TM predicts that Ti$_{2}$IrSi$_{5}$ in C222 has a N(E) within ~0.2 eV of E$_{F}$ of 0.466 states/eV per atom. r2SCAN+rVV10 gives Ge$_{5}$SnS$_{5}$Te in P3m1 (-1.2% biaxial strain in the (0001) plane) (remark: doubtful: it relaxed to a cell whose proportions differ from the given one's by over 8%) a strain energy of 0.336 meV/atom and an avg. in-plane stress (+ = tension) of 0.376 GPa. DD-RSH-CAM predicts that HfTiO$_{4}$ (hafnium titanate) in P$\bar{4}$2$_{1}$m has a calculated electronic band gap of 5.1 eV. In experiments on HfTiO4 (orthorhombic, Pbcn), the optical gap is 3.42 eV (film, annealed, indirect allowed transition, XPS Hf:Ti 0.38:0.62, optical absorption). GW (G0W0@r2SCAN) predicts that BaPtAs$_{2}$O$_{8}$ in C2/m has a calculated direct gap E$_{g}$,dir of 3.974 eV. DFT (r2SCAN) predicts that SrAl2O4 in C2 (+1.5% biaxial strain in the (010) plane, other dimensions held) has a static relative permittivity of 12. rVV10 gives AgCu$_{2}$Sn$_{4}$ in R$\bar{3}$m (remark: doubtful) a N(E) within ~0.2 eV of E$_{F}$ of 0.432 states/eV per atom. DFT (LDA) gives Li$_{2}$TlI$_{3}$ in P$\bar{4}$m2 a wavenumber of the lowest-lying optical phonon at the Brillouin zone centre (negative if imaginary) of 19.51 cm-1. DFT-PBEsol gives CaZnGa in P6$_{3}$/mmc (at 0.5 GPa) an average volume per atom of 20 Å3/atom.